{"compound": "trigonal GeO₂(10-10)/cubic Si(110) heterointerface", "method": "r²SCAN+rVV10 with HSE06 band edges", "valence-band offset (film minus the substrate) [eV]": -3.70, "conduction-band offset (film minus the substrate) [eV]": 0.616}
{"compound": "fcc Cu(111) grown on cubic Si(110), lattice match 4", "method": "r²SCAN+rVV10", "shortest film–substrate distance [angstrom]": 2.26, "interfacial dipole [eV]": -0.192}
{"compound": "tetragonal Ba₃SiO₅(112)/orthorhombic Y₃TaO₇(100) heterointerface", "method": "r²SCAN+rVV10 with HSE06 band edges", "valence-band offset (film minus the substrate) [eV]": 0.494, "conduction-band offset (film minus the substrate) [eV]": 0.367}
{"compound": "bct In(101) grown on rhombohedral Al₄C₃(0001), lattice match 2", "method": "r²SCAN+rVV10", "shortest film–substrate distance [angstrom]": 2.71, "interfacial dipole [eV]": 1.02}
{"compound": "P63/mmc V2AlC(0001) on R-3 CaMgC2O6(21-34)", "method": "r²SCAN+rVV10 with HSE06 band edges", "remark": "this method failed a lab check: a barrier's change between two metals on one substrate", "n-type Schottky barrier [eV]": 2.56, "p-type Schottky barrier [eV]": 4.64}
{"compound": "BL In₂Te₅ (SG #15)", "method": "r²SCAN+rVV10", "remark": "this method failed a lab check: work of separation", "separation work [J/m²]": 0.285}
{"compound": "R-3c IrF3(01-12) on P2/c InTaO4(010)", "method": "r²SCAN+rVV10 with HSE06 band edges", "valence-band offset (film minus the substrate) [eV]": 1.20, "conduction-band offset (film minus the substrate) [eV]": -0.927}
{"compound": "rhombohedral MgB₉N(0001)/hexagonal MoSe₂(0001) heterointerface", "method": "r²SCAN+rVV10 with HSE06 band edges", "valence-band offset (film minus the substrate) [eV]": -0.391, "conduction-band offset (film minus the substrate) [eV]": 0.561}
{"compound": "Ag(111) on Ta₂C(01−11) (anti-CdI2 type)", "method": "r²SCAN+rVV10", "work of interfacial separation per unit area [J/m²]": 2.37, "min(W_sep, 2γ_metal) [J/m²]": 2.37, "Young contact angle θY [°]": 23.9, "film–substrate separation [angstrom]": 2.30}
{"compound": "body-centered cubic Nb(100) grown on orthorhombic V₂B₃(010)", "method": "r²SCAN+rVV10", "interface separation energy [J/m²]": 4.84, "shortest film–substrate distance [angstrom]": 2.46, "contact potential Vc [eV]": -0.543}
{"compound": "monolayer ZrSe2 on Au(111)", "method": "r²SCAN+rVV10", "work per unit area to rigidly separate the interface [J/m²]": 0.643, "vertical separation dz at the interface [angstrom]": 2.75, "WF of the contact [eV]": 5.27, "vacuum level change (sheet-covered minus bare surface) [eV]": -0.177}
{"compound": "γ-Mg₂GeO₄(110)/monoclinic SrBiO₃(010) heterointerface", "method": "r²SCAN+rVV10 with HSE06 band edges", "valence-band offset (film minus the substrate) [eV]": -1.99, "conduction-band offset (film minus the substrate) [eV]": 2.17}
{"compound": "R-3m B(11-20) on P3121 GeO2(01-11), fit 2", "method": "r²SCAN+rVV10 with HSE06 band edges", "valence-band offset (film minus the substrate) [eV]": 4.92, "conduction-band offset (film minus the substrate) [eV]": 1.54}
{"compound": "orthorhombic Ag₂BaSnSe₄(001)/orthorhombic perovskite CaMnO₃(010) heterointerface", "method": "r²SCAN+rVV10 with HSE06 band edges", "valence-band offset (film minus the substrate) [eV]": 2.29, "conduction-band offset (film minus the substrate) [eV]": 1.26}
{"compound": "P63/mmc V2GaC(0001) on F-43m BeS(110)", "method": "r²SCAN+rVV10", "shortest film–substrate distance [angstrom]": 2.35, "interfacial dipole [eV]": 0.663}
{"compound": "Ga/ZnTe(110) Schottky junction", "method": "r²SCAN", "interface energy E_int [J/m²]": 0.658}
{"compound": "I4/mmm Hf3Te2(001) on Pm-3m NiAl(110)", "method": "r²SCAN+rVV10", "interface separation energy [J/m²]": 0.480, "shortest film–substrate distance [angstrom]": 3.01, "contact potential Vc [eV]": -0.788}
{"compound": "monolayer PbO stacked on monolayer PtTeS", "method": "r²SCAN+rVV10", "remark": "unreliable, as it has next to no gap", "interlayer binding energy [meV/Å²]": 16.6, "interfacial distance [angstrom]": 3.20, "interfacial dipole [eV]": -1.02}
{"compound": "monoclinic HfTe₃(001) contact on cubic La₂O₃(110)", "method": "r²SCAN+rVV10 with HSE06 band edges", "remark": "this method failed a lab check: a barrier's change between two metals on one substrate", "n-type Schottky barrier [eV]": 4.11, "p-type Schottky barrier [eV]": 0.796}
{"compound": "Ga4Bi3As", "space_group": "P-43m", "system": "(331) surface", "method": "r²SCAN+rVV10", "surface energy γ [J/m²]": 0.64}
{"compound": "As₂Ca₂Cd", "space_group": "Cm", "method": "an estimate of the branch point (r²SCAN)", "EBP − E_VBM [eV]": 0.37}
{"compound": "Pnma Ru4Si3(001) on R-3m GaGeTe(0001)", "method": "r²SCAN+rVV10", "shortest film–substrate distance [angstrom]": 2.72, "interfacial dipole [eV]": 0.475}
{"compound": "P-6m2 TaN(10-10) on Pnma TiSi(110)", "method": "r²SCAN+rVV10", "interface separation energy [J/m²]": 2.18, "shortest film–substrate distance [angstrom]": 1.76, "contact potential Vc [eV]": 1.03}
{"compound": "Zr3N2", "space_group": "R-3c", "method": "r²SCAN+rVV10", "Wad on Mg(0001) (r²SCAN+rVV10) [J/m²]": 2.57}